Simulation summary

transition-state theory on HSE06-D3(BJ)//r2SCAN+rVV10 with a CCSD(T) cluster correction predicts that the etch step (*O)SiF3 + HF(g) + NH3(g) → *OH + NH3(g) + SiF4(g) (HF breaking the last Si-O back bond, with NH3 as the proton's relay; once the site has reacted with 1 HF) on α-quartz SiO2(0001) slab terminated with 9.7 fluorine atoms per nm² (1.44 nm² surface cell) (remark: r2SCAN+rVV10 missed its lab check on barriers; a barrierless path may exist) has a log₁₀ k (s⁻¹) for the step from an intermediate at 25 °C of 0.7, a log₁₀ k (s⁻¹) for the step from an intermediate at 250 °C of 5.7 and a log₁₀ k (s⁻¹) for the step from an intermediate at 600 °C of 8.4.